first transition state in the aqueous cleavage of the Si-N bond of SiF2-NH in the ring SiF2NH(SiH2NH)3 (a cluster model of silicon nitride) by H3PO4, 3 further explicit waters, etchant at 1 mol/L, associative path; at this point: Si-O forms and H transfer by ωB97M-V/SMD//B3LYP-D4 → Wiberg bond order between the central Si and the leaving N 0.83, IAO partial charge of the central Si 1.92 e, charge of the departing N atom in the intrinsic atomic orbital basis -1.19 e, forming-bond Si–O Wiberg index 0.17
reaction Cu(hfac)(vtms)* → Cu(hfac)* + vtms* on Cu(111), hfac: hexafluoroacetylacetonate, vtms: vinyltrimethylsilane, SiC5H12 by harmonic transition-state theory on r²SCAN+rVV10//rev-vdW-DF2 (remark: the same calculation in rev-vdW-DF2 missed its lab check on barriers; only an estimate, as no saddle converged) → log10(kf/s⁻¹) at 200 °C 6.7, log10(kf/s⁻¹) at 300 °C 7.7, log10(kf/s⁻¹) at 400 °C 8.4, base-10 logarithm of the per-site reverse rate constant in s⁻¹ at 300 °C and unit coverages 10.6, log₁₀ of the surface reaction probability per collision from the gas phase at 300 °C 0.0